Simulation summary

formula; symmetry; case; theory; remark; result
Ca₂AuBi(110) slab; #225; 5.3 Å film; HSE12; -; calculated smallest valence-to-conduction band gap at the same k-point 0.862 eV
CsRb₂MgBr₅; #71; point defect Rb_Cs×, 36-atom cell, from the pure elements; LAK; doubtful: it includes the strain energy of another functional's geometry; defect formation enthalpy ΔHf 0.29 eV